{"formula": "CsCaAsI6", "sg": "P312", "xc": "r²SCAN+rVV10", "mean Bader basin volume (Cs) [Å³]": 40.9, "mean Bader basin volume (Ca) [Å³]": 14.4, "mean Bader basin volume (As) [Å³]": 18.4, "mean Bader basin volume (I) [Å³]": 52.4}